Calculated properties

KCdSbCl₆ (space group P312, no. 149) / r²SCAN+rVV10 shifted to the HSE06 gap / refractive index at 589 nm (across c) 1.96 / refractive index at 589 nm (along c) 1.93
La-Mg-Ag compound La₅MgAg₄ (space group P4/mmm, no. 123) / r2SCAN meta-GGA / volume 28.5 Å³ per atom
FrEuSb (francium europium antimonide) (space group P4/nmm, no. 129) / r²SCAN+rVV10 / formation energy -0.94 eV per atom
C₉H₆S₂ (space group P1̄, no. 2) / r²SCAN+rVV10 / electron mass (at 8° from [11−1]) 2.1 m_e / electron mass (at 13° from [1−10]) 3.4 m_e / electron mass (at 21° from c) 13 m_e
Ba₂NpMoO₆ (barium neptunium molybdenum oxide) (space group I4/m, no. 87) / r²SCAN+U / electrons per atom (filled shells, Ba 5p) 5.9 / band centre from the valence band top (filled shells, Ba 5p) -12.48 eV / electrons per atom (filled shells, Np 6d) 1.6 / band centre from the valence band top (filled shells, Np 6d) -4.45 eV / electrons per atom (filled shells, Np 5f) 3.6 / band centre from the valence band top (filled shells, Np 5f) -2.16 eV
Ga₂PoSe₂ (space group I4₁md, no. 109) / r²SCAN+rVV10 / mean Bader charge (Ga) 0.87 e / mean Bader charge (Po) -0.30 e / mean Bader charge (Se) -0.72 e
Cr2PdC (space group R3m) / r2SCAN meta-GGA / resistivity times mean free path along worst axis 17.9 ×10⁻¹⁶ Ω m² / spin polarisation of current 1 %
Nb-Mn-Ga compound Nb₃Mn₈Ga (space group P3m1, no. 156) / r2SCAN meta-GGA / mean Bader charge (Nb) 0.68 e / mean Bader charge (Mn) -0.23 e / mean Bader charge (Ga) -0.20 e
Co-Rh-Cu-Ga compound CoRh₄CuGa₂ (space group P4/mmm, no. 123) / r2SCAN meta-GGA / electrons per atom (filled shells, Ga 4s) 1.2 / band centre from the Fermi level (filled shells, Ga 4s) -7.27 eV / electrons per atom (filled shells, Ga 4p) 2.2 / band centre from the Fermi level (filled shells, Ga 4p) -3.92 eV
C15H10Cl2N4O2 (space group P-1) / r²SCAN+rVV10 / formation energy -0.07 eV per atom
RbGdSiS₄ (space group Pnma, no. 62) / r²SCAN+rVV10 / calculated least direct gap 2.80 eV
Fe2CoNi3 (space group Cmmm) / r2SCAN meta-GGA / net magnetic moment 1.64 μB per atom
K₃Y₂PuSe₆ (potassium yttrium plutonium selenide) (space group C2/m, no. 12) / r²SCAN+rVV10 shifted to the HSE06 gap / refractive index at long wavelengths 2.15 / electronic permittivity 4.60 / refractive index at 589 nm 2.23 / birefringence at long wavelengths 0.128 / birefringence at 589 nm 0.162 / onset of direct absorption at 1 per μm 3.02 eV
CaAuIn3 (space group I4mm) / r2SCAN meta-GGA / states at the Fermi level 0.28 per eV per atom
Ba6RhPtAu (space group P-31c) / r2SCAN meta-GGA (remark: metallic, and in good metals electrons carry most of the heat) / bulk over shear modulus 2.21 / longitudinal sound speed 2.44 km/s / transverse sound speed 1.30 km/s / mean sound speed 1.45 km/s / Debye temperature 122 K / minimum lattice thermal conductivity 0.22 W/(m K)
Y-Mg-Zn-Ga compound Y₃Mg₃Zn₂Ga (space group P6̄2m, no. 189) / r2SCAN meta-GGA / colour CIELAB (L*) 83 / colour CIELAB (a*) -1 / colour CIELAB (b*) 4 / colour CIELAB (C*) 4